We ran r2SCAN+rVV10 on a sheet of WSnS4 [Cm] (2 layers) and found that its average distance from each atom to its closest neighbor is 2.439 angstrom, its distance between the outermost atomic planes is 9.133 angstrom and its average layer spacing d_avg is 5.982 angstrom.
We ran r2SCAN+D3(BJ) on a sheet of HfZrSnS6 [R3] (3 layers) and found that its ionisation energy is 6.9 eV.
When ordered Bi2Se1.5Te1.5 [Cm] is calculated with r2SCAN+D3(BJ), the atomic volume is 32 A^3/atom.
When a (110) slab of Ti2CO [I41/amd] (4.5 Å film) is calculated with SCAN+rVV10, the computed band gap is 0.0 eV.